First-principles data

Al substituting for Fe in Fe2PtNi (space group I4/mmm) (1 in 16) was studied in GGA-PBEsol (remark: doubtful), where its substitutional energy equals -1.3 eV.

The point defect P_As (3-fold site) in As₃Se₂ (space group R-3m, No. 166) (site fraction 1/21) was studied in PET-MAD-S 1.6 (machine-learned potential) (remark: doubtful: it includes the strain energy of another functional's geometry), where its substitutional energy equals 0.1 eV.